{"compound": "monoclinic HfO2", "space_group": "P21/c", "system": "Sr_Hf–Nb_Hf center, charge -2, spin 1/2, about C1 symmetry, nucleus: Sr with 7 O at 2.29 to 2.47 Å, part of the defect, 3.31 Å from the atom with the most spin", "method": "PBEsol on HSE06 geometries", "remark": "the isotropic part lacks core polarization", "a_iso(⁸⁷Sr) [MHz]": 0.01, "axial hyperfine constant b(⁸⁷Sr) (with A∥ = a + 2b) [MHz]": -0.12}